According to PET-OMAD-S (machine-learned potential), Ag2 Hg1 Si1 Te4 (I-42m) has a formation enthalpy of -0.05 eV per atom. At the optB88-vdW level, Ag2 Ba1 Ga1 (R-3m) (remark: doubtful: it includes the strain energy of another functional's geometry) shows a formation enthalpy of -0.28 eV per atom. According to PBE+D3(BJ), Br5 I3 Mg4 (Cm) has a formation enthalpy of -1.59 eV per atom. According to DFT (PBEsol), inverse perovskite Ba3PbO has a formation enthalpy of -1.42 eV per atom. According to DFT (PBEsol), a sheet of orthorhombic GeS (Pnma) (1 layer) (remark: doubtful: it includes the strain energy of another functional's geometry) has a formation enthalpy of -0.23 eV per atom. According to r2SCAN meta-GGA, Cr1 N2 W1 (P3m1) (remark: doubtful: it includes the strain energy of another functional's geometry) has a formation enthalpy of -0.39 eV per atom. According to DFT-LDA, Ge2 Si1 (Pmn2_1) has a formation enthalpy of 0.02 eV per atom. According to DFT-LDA, Nb1 S8 W3 (Cm) (remark: doubtful: it includes the strain energy of another functional's geometry) has a formation enthalpy of -1.17 eV per atom.